Q: What does DFT (PBEsol) give for YScTaNbO8 [P2, No. 3]?
A: The mean distance from Ta to its 6 nearest neighbours is 2.007 Å and the mean distance from Nb to its 6 nearest neighbours is 2.005 Å.

Task: estimate the DFT (PBE) result for wolframite-type scandium tantalate [P2/c, No. 13].
Answer: mean distance from Ta to its 6 nearest neighbours 2.020 Å

Q: What does DFT (PBE) give for TaNbGeSe [P1, No. 1]?
A: The mean distance from Ta to its 6 nearest neighbours is 2.640 Å.

Q: What does DFT (PBEsol) give for TaNb2VO8 [C222, No. 21]?
A: The mean distance from Ta to its 6 nearest neighbours is 1.992 Å.